Formula & Symmetry & Functional & Result \\
\hline
Y3Mg2Cu3 & P6_3/mcm & r²SCAN & average Bader volume per Y atom 19.5 Å3; average Bader volume per Mg atom 7.4 Å3; average Bader volume per Cu atom 32.3 Å3 \\
Cs2TiI5Br & I4mm & r2SCAN+rVV10 & average Bader volume per Cs atom 38.5 Å3; average Bader volume per Ti atom 10.2 Å3; average Bader volume per I atom 46.9 Å3; average Bader volume per Br atom 39.5 Å3 \\
HfZnGaAl & Pmmm & r²SCAN & average Bader volume per Hf atom 15.3 Å3; average Bader volume per Zn atom 16.3 Å3; average Bader volume per Ga atom 18.8 Å3; average Bader volume per Al atom 14.3 Å3 \\
K5PaTe5 & C2/m & r2SCAN+rVV10 & average Bader volume per K atom 23.1 Å3; average Bader volume per Pa atom 23.3 Å3; average Bader volume per Te atom 56.9 Å3 \\
NaSO2 & P2/c & r²SCAN & average Bader volume per Na atom 8.6 Å3; average Bader volume per S atom 16.2 Å3; average Bader volume per O atom 17.2 Å3 \\
Hf2ZnGa & Amm2 & r²SCAN & average Bader volume per Hf atom 16.9 Å3; average Bader volume per Zn atom 18.6 Å3; average Bader volume per Ga atom 20.4 Å3 \\
FeNi4Pt3 & Immm & r²SCAN & average Bader volume per Fe atom 9.4 Å3; average Bader volume per Ni atom 10.4 Å3; average Bader volume per Pt atom 16.8 Å3 \\
C3H3Br2Cu2N3 & P6_3mc & r2SCAN+rVV10 & average Bader volume per Cu atom 14.2 Å3; average Bader volume per C atom 7.7 Å3; average Bader volume per N atom 13.3 Å3; average Bader volume per H atom 5.6 Å3; average Bader volume per Br atom 34.5 Å3 \\
Ni5CoSe12 & C2/m & r2SCAN+rVV10 & average Bader volume per Ni atom 10.3 Å3; average Bader volume per Co atom 10.2 Å3; average Bader volume per Se atom 22.8 Å3 \\
La2Zn17 & R-3m & r²SCAN & average Bader volume per La atom 22.2 Å3; average Bader volume per Zn atom 15.6 Å3 \\
K3CeAc3O8 & R-3m & r²SCAN & average Bader volume per K atom 21.1 Å3; average Bader volume per Ce atom 16.4 Å3; average Bader volume per Ac atom 23.6 Å3; average Bader volume per O atom 18.7 Å3 \\
C2H8I6N4S2 & C2/c & r2SCAN+rVV10 & average Bader volume per C atom 6.2 Å3; average Bader volume per H atom 3.5 Å3; average Bader volume per N atom 16.9 Å3; average Bader volume per S atom 26.8 Å3; average Bader volume per I atom 44.9 Å3 \\